{"formula": "Al2O3", "case": "(0001)-oriented film, roughly 9 angstroms thick", "xc": "SCAN", "calculated minimum direct band gap [eV]": 5.621}
{"formula": "Pt2Al3", "sg": "P-3m1", "case": "neutral Al vacancy (11-fold site), under -0.8% of biaxial strain in the (0001) plane, 30-atom cell, Al-rich", "xc": "GGA-PBE", "remark": "doubtful: it includes the strain energy of another functional's geometry", "formation enthalpy [eV]": 2.5}
{"formula": "SnGaInMgN4", "sg": "Pm, #6", "xc": "GGA-PBEsol", "m_e* [mₑ]": 0.09}
{"formula": "CdZnSe2", "sg": "P-4m2, #115", "xc": "LDA", "arithmetic mean of the Voigt and Reuss shear moduli [GPa]": 16.20, "E_VRH [GPa]": 41.36}
{"formula": "InPN2", "sg": "P3m1, #156", "case": "2D form, 1 ML", "xc": "PET-MAD-S 1.6 (machine-learned potential)", "remark": "doubtful: it includes the strain energy of another functional's geometry", "E_f [eV per atom]": 0.3}
{"formula": "Zn2Pb6Se3Te5", "sg": "Amm2, #38", "xc": "GGA-PBEsol", "ρ_calc [g/cc]": 7.919, "average nearest-neighbor distance [Å]": 2.898, "a [Å]": 4.334, "lattice parameter b [Å]": 8.838, "unit-cell parameter c [Å]": 24.62, "mean interatomic distance between zinc and its 6 nearest neighbouring atoms [Å]": 3.027}
{"formula": "NbTaHf2B8", "sg": "Pmmm, #47", "xc": "revTPSS", "calculated band gap [eV]": 0.0}
{"formula": "Al5P4As", "sg": "R3m, #160", "xc": "GGA-PBE", "remark": "without LO-TO splitting", "highest phonon wavenumber at q = 0 (without LO–TO splitting) [1/cm]": 459}
{"formula": "Pt3SeS5", "sg": "R3", "case": "sheet, 1 layer", "xc": "r2SCAN+rVV10", "remark": "doubtful", "ionization potential (IP) [eV]": 6.7}
{"formula": "Si2GeC", "sg": "P-4m2, #115", "xc": "GFN1-xTB (tight binding)", "V/N [Å^3/atom]": 16}
{"formula": "Ti3ZrSi4", "sg": "Pm, #6", "case": "neutral zirconium-on-titanium antisite defect (site 2 of 3), vs. pure elements, 32 atoms/cell", "xc": "revTPSS", "remark": "doubtful: it includes the strain energy of another functional's geometry", "formation enthalpy [eV]": -0.2}
{"formula": "Ge7C", "sg": "Cm, #8", "case": "(010) facet, thickness t = 9.5 Å", "xc": "GGA-PBEsol", "density of electronic states g(E) within roughly 0.2 eV on either side of the Fermi level [states/eV per atom]": 0.249}